Crystal & Symmetry & System & Theory & Result \\
\hline
KCd2Sb2 & I4/mmm & (103) surface & r²SCAN+rVV10 & specific surface energy 0.3 J/m2 \\
Mg(HSeO3)2 & P21/c & - & r²SCAN+rVV10 & calculated density 3.60 g/cc; energy relative to competing phases -2 meV/atom; cohesive energy E$_c$ 4.00 eV/atom \\
EuLaMg$_4$(311) surface & #216 & - & r²SCAN+rVV10 & specific surface energy 0.9 J/m2 \\
Mg$_7$O$_2$Sn$_3$(010) surface & #65 & - & r2SCAN meta-GGA & r2SCAN molecular adsorption energy of NH$_3$ -1.03 eV \\
As$_2$O$_{10}$Te$_2$W & #15 & - & r²SCAN+rVV10 & formation energy -1.4 eV/atom \\
Ga$_4$HgSb$_4$Te & #160 & - & r2SCAN meta-GGA & formation energy -0.2 eV/atom \\
IrSiZr(013) surface & #62 & - & r2SCAN meta-GGA & WF 4.1 eV \\
As$_3$Rb$_2$ & #69 & - & r²SCAN+rVV10 & shear modulus of elasticity 8 GPa; Young's modulus E 20 GPa \\